Calculated properties

| Formula | System | Functional | Remark | Mean absolute ⁷¹Ga quadrupolar coupling constant C_Q over 4 sites where that atom is Ga [MHz] | Smallest magnitude of the ⁷¹Ga quadrupole coupling constant C_Q over 4 sites where the metal is Ga [MHz] | Greatest absolute value of e²qQ/h (C_Q) for ⁷¹Ga among 4 such sites occupied by gallium [MHz] | 1σ spread in the absolute ⁷¹Ga quadrupole coupling constant C_Q across 4 sites where the atom is Ga [MHz] |
|---|---|---|---|---|---|---|---|
| amorphous mixed oxide of indium, gallium and zinc in the atomic proportions 2:1:2 | metal with a share of the trapped electrons at interstitial H (charge -1; with two electrons trapped on metals) | HSE06 on r2SCAN geometries | such values missed their lab check; a learned potential made the glass; some sites may ionize in a larger cell; most sites include a lasting rearrangement of the glass; most sites are probably less stable than at charge +1 | 16.1 | 9.2 | 22.5 | 6.6 |